Calculated properties

amorphous Si80Mg20 oxynitride with 17% N / r2SCAN (remark: a learned potential made the glass) / static relative permittivity: 5.73
amorphous silicon zirconium calcium oxynitride (Si0.72Zr0.22Ca0.06O0.48N0.974) / r2SCAN (remark: a learned potential made the glass) / static relative permittivity: 11.2
amorphous Se0.5Te0.37Ge0.13 / r2SCAN with HSE06's shift (remark: a learned potential made the glass; this method failed a lab check: Tauc gap, between like materials) / computed Tauc gap energy ET: 0.880 eV
amorphous Mg0.41Al0.35Ta0.24O1.54 / r2SCAN (remark: a learned potential made the glass) / computed band gap including tail states: 3.76 eV
amorphous La0.75Nb0.25O1.75 / r2SCAN (remark: a learned potential made the glass) / static relative permittivity: 26.2
amorphous Zr50La27Hf23 oxynitride with 10% N / r2SCAN (remark: a learned potential made the glass) / static relative permittivity: 25.3
amorphous Si0.5K0.29B0.21O1.46 / r2SCAN with HSE06's shift (remark: a learned potential made the glass) / computed Tauc gap energy ET: 6.49 eV / index of refraction (n) for 633 nm light: 1.472
amorphous La0.95Hf0.05O1.52 / r2SCAN (remark: a learned potential made the glass) / static relative permittivity: 29.3
a-Zr-Ti-La-O (cation ratio Zr:Ti:La = 50:35:15) / r2SCAN with HSE06's shift (remark: a learned potential made the glass) / computed Tauc gap energy ET: 4.40 eV / index of refraction (n) for 633 nm light: 2.222
amorphous silicon aluminum boron oxynitride (Si0.66Al0.23B0.11O1.331N0.333) / r2SCAN with HSE06's shift (remark: a learned potential made the glass) / computed Tauc gap energy ET: 5.93 eV / index of refraction (n) for 633 nm light: 1.613
amorphous Se0.86Sn0.09Ge0.05 / r2SCAN with HSE06's shift (remark: a learned potential made the glass) / index of refraction (n) for 1550 nm light: 2.638
amorphous Se0.65Ge0.35 / r2SCAN with HSE06's shift (remark: a learned potential made the glass) / index of refraction (n) for 1550 nm light: 2.540